DFT results

With r²SCAN+rVV10, we obtain for the (021) N2S3O5 surface [P2_1/c] a surface energy of 0.19 J/m2.